Calculated properties

## BiVO3 [P4mm]
DFT (PBE) results
density of states within about 0.2 eV of the Fermi energy: 0.404 states/eV per atom
spin polarisation of the electronic states near the Fermi level: 83.91 %

## cubic PbMoO3, at 6 GPa
r2SCAN+rVV10 results
density of states within about 0.2 eV of the Fermi energy: 0.383 states/eV per atom

## WCrN [P4/nmm], ε = +2% along [110], all other strain components zero
DFT (PBE) results
density of states within about 0.2 eV of the Fermi energy: 0.525 states/eV per atom
strain energy: 7.534 meV atom⁻¹
uniaxial stress (tension positive): 11.82 GPa

## W2Mo [P-3m1]
DFT (r2SCAN) results
density of states within about 0.2 eV of the Fermi energy: 0.448 states/eV per atom
mean Fermi speed: 8.185 10⁵ m/s

## Ni2SeO [P4/mmm], at 7.5 GPa
DFT (PBEsol) results
density of states within about 0.2 eV of the Fermi energy: 0.850 states/eV per atom
mean Fermi speed: 4.721 10⁵ m/s

## LuOs3B2 [P6/mmm], -1.6% isotropic strain within the (10-10) plane
DFT (PBEsol) results
density of states within about 0.2 eV of the Fermi energy: 0.495 states/eV per atom
strain energy: 9.916 meV atom⁻¹
mean in-plane stress (negative in compression): -7.723 GPa

## Pt3Ni2Ge2Si3 [Cmmm]
r2SCAN+rVV10 results
density of states within about 0.2 eV of the Fermi energy: 0.373 states/eV per atom

## AgSb2AlSe5 [P3m1]
r2SCAN+rVV10 results
density of states within about 0.2 eV of the Fermi energy: 0.163 states/eV per atom

## Cd2AsI [P-6m2]
revTPSS results
density of states within about 0.2 eV of the Fermi energy: 0.212 states/eV per atom
mean Fermi speed: 4.771 10⁵ m/s

## HfCoIr2Si4 [Pm], +3% isotropic strain within the (001) plane
MS2 results
density of states within about 0.2 eV of the Fermi energy: 0.308 states/eV per atom

## HfZrCrN3 [I4mm]
DFT (r2SCAN) results
density of states within about 0.2 eV of the Fermi energy: 0.262 states/eV per atom
spin polarisation of the electronic states near the Fermi level: 5.99 %
largest atomic spin magnetic moment: 3.038 μB

## AgSbSSe [R3m], at the lattice parameters of AgAuSSe
DFT-LDA results
density of states within about 0.2 eV of the Fermi energy: 0.570 states/eV per atom
mean Fermi speed: 4.250 10⁵ m/s

## TaRuRhCo [Pmmm], uniaxial [010] strain of -1.5%
DFT (PBEsol) results
density of states within about 0.2 eV of the Fermi energy: 0.880 states/eV per atom
mean Fermi speed: 3.899 10⁵ m/s
strain energy: 2.324 meV atom⁻¹
uniaxial stress (tension positive): -3.794 GPa

## Heusler Co2MnGa [Fm-3m]
DFT (r2SCAN) results
density of states within about 0.2 eV of the Fermi energy: 0.589 states/eV per atom
mean Fermi speed: 2.351 10⁵ m/s
spin polarisation of the electronic states near the Fermi level: 30.33 %
largest atomic spin magnetic moment: 2.975 μB
experimental value: ordered moment = 3 μB (L21, for Mn)

## HfRuMoN3 [I4mm], at 8 GPa
revPBE results
density of states within about 0.2 eV of the Fermi energy: 0.798 states/eV per atom

## tantalum diselenide, nanosheet
DFT (PBEsol) results
density of states within about 0.2 eV of the Fermi energy: 0.792 states/eV per atom